First-principles data

When AlCa3Cd2 in P4/mmm is calculated with optB88-vdW, the density of states within about 0.2 eV of the Fermi level is 0.561 states/eV per atom.
We ran rVV10 on In2Ga2S3Se in Cm (+3% biaxial strain in the (100) plane, other dimensions held) (remark: without LO-TO splitting) and found that its highest zone-center phonon frequency is 292 cm-1.
When Sr2Ge (distrontium germanide) in Fm-3m is calculated with LDA, the shear modulus (Hill average) is 18.36 GPa, the Young's modulus (Hill average) is 46.34 GPa, the elastic constant C11 is 67.89 GPa, the elastic constant C12 is 14.78 GPa and the elastic constant C44 is 14.28 GPa.
We ran PET-OMAD-S (machine-learned potential) on ordered In0.5Al0.5P0.5Sb0.5 in Pmm2 (fixed InGaPSb cell) and found that its lowest optical phonon at the zone centre (negative if imaginary) is 30.71 cm⁻¹.